DFT results

Formula	Symmetry	System	Functional	Remark	Result	observed
Fr$_2$HgF$_2$Cl$_2$	I4/mmm	(100) surface plane, 9.9 Å thin film	DFT-HSE06	-	calculated band gap 4.0 eV	-
Nb$_4$N$_5$	I4/m	substitutional B on the N site (4-fold site), site fraction 1/20	r²SCAN+D3(BJ)	-	substitution energy 3.1 eV	-
RbHgBiBr$_6$	P312	neutral F at an interstitial site, 27-site supercell, all Δμ = 0 relative to the elemental phases	DFT (LDA)	doubtful: it includes the strain energy of another functional's geometry	formation energy -1.3 eV	-
La$_2$Y$_2$Ge$_2$O	I4/mmm	(100) surface plane, 6.8 Å thin film	r²SCAN+D3(BJ)-ATM	-	density of states within about 0.2 eV of the Fermi level 0.891 states/eV per atom	-
SrCu$_3$O$_4$	P4/mmm	neutral Sr monovacancy, 32-atom simulation cell	DFT-PBEsol	-	density of states within about 0.4 eV of the Fermi level 0.409 states/eV per atom; net spin moment of the cell 0.000 μB; largest spin moment on one atom 0.000 μB; spin polarisation near the Fermi level 0.84 %	-
Cu3S2Cl2	I213	-	DFT-PBEsol	-	formation energy -0.2 eV per atom	-
IrPtSi	F$\bar{4}$3m	(110) surface plane, 11.9 Å thin film	DFT-HSE06	-	work function 5.1 eV	-
perovskite lanthanum indium oxide	-	substitutional Re on the In site, site fraction 1/8	HLE17	-	net spin moment of the cell 2 μB	-
MoCuAl$_4$	P4/mmm	substitutional W on the Mo site, site fraction 1/4	vdW-DF3-opt1	-	density of states within about 0.4 eV of the Fermi level 0.490 states/eV per atom	-
Pd2Au2Bi	P4/mbm	In substituting for Au, 1 in 12	DFT-PBEsol	-	density of states within about 0.4 eV of the Fermi level 0.428 states/eV per atom	-
WTiSiGe$_3$	C2	(100) surface plane, 10.5 Å thin film	DFT-HSE06	-	density of states within about 0.2 eV of the Fermi level 0.356 states/eV per atom	-
FePt$_3$Ni$_2$	Cmmm	neutral Ni monovacancy (site 2 of 3), 36-site supercell, all Δμ = 0 relative to the elemental phases	DFT-r2SCAN	-	formation energy 1.2 eV	-
Sc$_4$Pd$_2$NiZn	R$\bar{3}$m	substitutional Ag on the Zn site, site fraction 1/4	HISS	-	density of states within about 0.4 eV of the Fermi level 0.508 states/eV per atom	-
SrCa3Ge2	Pmc21	(110) surface, 8.5 Å film	HSE12s	-	ionization energy 2.6 eV	-
FeC$_6$Sn$_2$N$_6$	P$\bar{3}$	two-dimensional (2D) nanosheet, 1L	HSE06+D3	-	electron affinity 1.3 eV	-
InFe3Ir4O14	R-3m	-	DFT-PBEsol	not the ground state	formation energy -0.9 eV per atom	-
Cd$_4$S$_2$TeSe	I$\bar{4}$	-	DFT-r2SCAN	-	transverse speed of sound in a polycrystal 1.732 km/s; elastic Debye temperature 190.2 K	-
La$_3$Fe$_2$B$_2$N$_3$	I4/mmm	(100) surface plane, 3.6 Å thin film	r²SCAN+rVV10	-	surface energy 1.6 J/m²	-
MnHg$_3$Se$_4$	P$\bar{4}$3m	substitutional Fe on the Mn site, site fraction 1/4	DFT-HSE06	-	net spin moment of the cell 19.03 μB; largest spin moment on one atom 4.478 μB	-
Ru2Cu7PtAl4	Amm2	-	r²SCAN+SOC	doubtful: it includes the strain energy of another functional's geometry	energy of mixing from RuCu4Al2 and RuPt4Al2 in the I4mm structure -54.72 meV/atom	-
Zr$_2$Sn$_3$Se$_{10}$	C2/m	neutral Zr interstitial, 30-site supercell, all Δμ = 0 relative to the elemental phases	vdW-DF-C09	doubtful: it includes the strain energy of another functional's geometry	formation energy -2.8 eV	-
CoPt$_3$Cu$_2$	Pmm2	(110) surface plane, 4.3 Å thin film	DFT-r2SCAN	-	surface energy 1.7 J/m²	-
ordered NbW$_{0.5}$Mo$_{0.5}$	P4/mmm	neutral Nb monovacancy, 32-site supercell, all Δμ = 0 relative to the elemental phases	DFT-r2SCAN	-	formation energy 5.0 eV	-
Na$_2$LaYTe$_4$	P2/m	-	PET-OMat-S (machine-learned potential)	-	shear modulus (Hill average) 15.73 GPa; Young's modulus (Hill average) 39.65 GPa; Poisson's ratio (Hill average) 0.261; longitudinal speed of sound in a polycrystal 3.172 km/s; transverse speed of sound in a polycrystal 1.804 km/s; elastic Debye temperature 184.9 K	-
MnSnSb$_2$O$_8$	Cmmm	(010) surface plane, 3.4 Å thin film	DFT-r2SCAN	not the ground state	magnetic moment 0.3 μB per atom	-
AuAgSn$_2$	P2$_1$/m	(010) surface plane, 6.5 Å thin film	DFT-HSE06	doubtful	density of states within about 0.2 eV of the Fermi level 0.325 states/eV per atom	-
Li$_2$CN$_2$ (lithium carbodiimide)	I4/mmm	-	LAK	doubtful: it includes the strain energy of another functional's geometry	formation energy -0.8 eV per atom	-
SrAl	P6$_3$/mmc	(10$\bar{1}$0) surface plane, 11.6 Å thin film	DFT-r2SCAN	-	density of states within about 0.2 eV of the Fermi level 0.752 states/eV per atom	-
rock salt yttrium mononitride	-	substitutional Lu on the Y site, site fraction 1/16	DFT-HSE06	-	calculated widest gap near the Fermi level 1.103 eV; calculated gap between filled and empty levels 1.103 eV	undoped YN (Fm-3m): band gap = 1.5 eV
Ta$_2$Ru$_3$Al	P4/mmm	-	r²SCAN+rVV10	-	density of states within about 0.2 eV of the Fermi level 0.747 states/eV per atom	-
In5AsSb4	Imm2	(100) surface, 9.1 Å film	DFT-r2SCAN	-	electron affinity 3.8 eV	-
BaFeRhP$_2$	I$\bar{4}$m2	-	DFT-PBEsol	-	bulk modulus 99 GPa	-